monoclinic GaAl₂Te₃ in No. 12 by r²SCAN+rVV10 => E_vac − E_CBM (monolayer) 3.19 eV, single-layer thickness (outermost atoms, center to center) 5.49 Å, d_interlayer (bulk) 7.66 Å, minimum interlayer atom–atom distance 4.05 Å
monoclinic Li₂CeMnCl₈ in No. 10 by r²SCAN+U+rVV10 => E_vac − E_CBM (monolayer) 6.75 eV, net magnetic moment of the monolayer 5 μB per formula unit, single-layer thickness (outermost atoms, center to center) 2.93 Å, d_interlayer (bulk) 5.80 Å, minimum interlayer atom–atom distance 3.65 Å
orthorhombic AuSO₄ (gold(II) sulfate) in No. 61 by r²SCAN+rVV10 => E_vac − E_CBM (monolayer) 6.63 eV, single-layer thickness (outermost atoms, center to center) 5.47 Å, single-layer strain on separation from the parent crystal -2.2 %, d_interlayer (bulk) 4.96 Å, minimum interlayer atom–atom distance 2.90 Å
trigonal CoPd₂O₆ in No. 162 by r²SCAN+U+rVV10 => E_vac − E_CBM (monolayer) 6.58 eV, single-layer thickness (outermost atoms, center to center) 1.91 Å, single-layer strain on separation from the parent crystal -0.3 %, d_interlayer (bulk) 4.23 Å, minimum interlayer atom–atom distance 2.85 Å
Sn2P2S6 in R-3 by r²SCAN+rVV10 => E_vac − E_CBM (monolayer) 4.08 eV, single-layer thickness (outermost atoms, center to center) 3.33 Å, single-layer strain on separation from the parent crystal 0.0 %, d_interlayer (bulk) 6.40 Å, minimum interlayer atom–atom distance 3.68 Å
monoclinic PtTeSe₄ in No. 12 by r²SCAN+rVV10 => E_vac − E_CBM (monolayer) 4.55 eV, single-layer thickness (outermost atoms, center to center) 3.18 Å, d_interlayer (bulk) 5.93 Å, minimum interlayer atom–atom distance 3.65 Å
monoclinic C₁₂H₈N₄Nd₂O₁₄ in No. 15 by r²SCAN+rVV10 (remark: 4f levels left out) => E_vac − E_CBM (monolayer) 2.75 eV, single-layer thickness (outermost atoms, center to center) 10.93 Å, d_interlayer (bulk) 10.28 Å, minimum interlayer atom–atom distance 1.70 Å
MgAl2Te4 in R-3m by r²SCAN+rVV10 => E_vac − E_CBM (monolayer) 3.35 eV, single-layer thickness (outermost atoms, center to center) 10.49 Å, single-layer strain on separation from the parent crystal 0.0 %, d_interlayer (bulk) 14.06 Å, minimum interlayer atom–atom distance 4.32 Å
monoclinic Ni(H₂PO₄)₂·2H₂O in No. 14 by r²SCAN+U+rVV10 => E_vac − E_CBM (monolayer) 1.73 eV, single-layer thickness (outermost atoms, center to center) 4.81 Å, d_interlayer (bulk) 4.30 Å, minimum interlayer atom–atom distance 1.65 Å
monoclinic C₁₀H₈N₄O₁₄SYb₂ in No. 15 by r²SCAN+rVV10 => E_vac − E_CBM (monolayer) 5.41 eV, net magnetic moment of the monolayer 2 μB per formula unit, single-layer thickness (outermost atoms, center to center) 10.91 Å, d_interlayer (bulk) 9.88 Å, minimum interlayer atom–atom distance 1.65 Å
hexagonal WTe₂ (tungsten(IV) telluride) in No. 187 by r²SCAN+rVV10 => E_vac − E_CBM (monolayer) 3.70 eV, single-layer thickness (outermost atoms, center to center) 3.60 Å, single-layer strain on separation from the parent crystal 0.0 %, d_interlayer (bulk) 7.35 Å, minimum interlayer atom–atom distance 4.06 Å
Tl2IF5 in P-1 by r²SCAN+rVV10 => E_vac − E_CBM (monolayer) 2.99 eV, single-layer thickness (outermost atoms, center to center) 3.65 Å, d_interlayer (bulk) 5.80 Å, minimum interlayer atom–atom distance 2.99 Å
PdO2 in R-3m by r²SCAN+rVV10 => E_vac − E_CBM (monolayer) 6.15 eV, single-layer thickness (outermost atoms, center to center) 1.96 Å, single-layer strain on separation from the parent crystal -0.4 %, d_interlayer (bulk) 4.25 Å, minimum interlayer atom–atom distance 2.91 Å
orthorhombic PbSnBrCl₃ in No. 63 by r²SCAN+rVV10 => E_vac − E_CBM (monolayer) 4.13 eV, single-layer thickness (outermost atoms, center to center) 9.11 Å, d_interlayer (bulk) 8.53 Å, minimum interlayer atom–atom distance 3.66 Å